compound, symmetry, method, result
Zr3NiIrAuAl3, P-6, DFT-r2SCAN, resistivity times mean free path along worst axis 409 ×10⁻¹⁶ Ω m²
K3AlP2, P-1, r2SCAN+rVV10, elastic constant (C45) 0.1 GPa; elastic constant (C46) -1.3 GPa; elastic constant (C56) 2.7 GPa
K2Co3O6, C2, DFT-HSE06, calculated band gap 2.83 eV
Cs2HgSb4S8, P-1, r2SCAN + SOC, valence spin splitting 0.00 meV; valence spin splitting coefficient α 0.00 eV Å; conduction spin splitting 0.00 meV; conduction spin splitting coefficient α 0.00 eV Å
Ho3Au3Sb4, I-43d, DFT-r2SCAN, bulk modulus 89 GPa
Sn2RhBa, #63, DFT-r2SCAN, resistivity times mean free path along worst axis 31.7 ×10⁻¹⁶ Ω m²
C10H5F4MnO2, #2, r2SCAN+rVV10, mean Bader basin volume (Mn) 8.5 Å³; mean Bader basin volume (H) 6.1 Å³; mean Bader basin volume (C) 9.6 Å³; mean Bader basin volume (O) 18.5 Å³; mean Bader basin volume (F) 15.2 Å³
Hf4C2Te, #166, DFT-r2SCAN, resistivity times mean free path along worst axis 33.9 ×10⁻¹⁶ Ω m²